Computed values

Q: What does PBEsol ΔSCF on r²SCAN+rVV10 geometries give for a Cl atom (bonded to Al; one of 2 alike) of intact adsorbed AlCl3 on Ru(0001) with one hcp-bound O atom per four top-layer Ru atoms (2×2 periodicity) (coverage 0.99 per nm²) (remark: its lab check passed, but had no case like this)?
A: The Cl 2p3/2 binding energy (referenced to the Fermi level, calibrated to one measured line) is 198.66 eV.

Task: estimate the HSE06 at r²SCAN's lattice result for a defect pair of Hf replacing Si and F replacing O in quartz (silicon(IV) oxide) [P3221, No. 154] (charge +1, C1 symmetry) (remark: further local modes may be missing).
Answer: F–Si bond length at the defect 1.575 angstrom